DFT results

[DFT-r2SCAN] InGaZnO4 (amorphous, quench rate = 270 K/ps), O atom (bonded to 1 In, 1 Ga and 1 Zn; 2.33 Å from the defect) at interstitial H (charge +1; as a hydroxyl; nearest metals Ga at 2.3 Å, Ga at 2.5 Å, In at 3.2 Å, Ga at 3.4 Å and In at 3.5 Å) (remark: not checked against measurements; a learned potential made the glass; includes a lasting rearrangement of the glass; without the cell's charged background, about 0.2 eV higher per unit of positive charge; with the core hole its sign may differ): O 1s binding energy shift without final-state effects, relative to the O average in the defect-free film = -0.37 eV, initial-state ΔBE(O 1s) vs. the same atom without the defect = 0.07 eV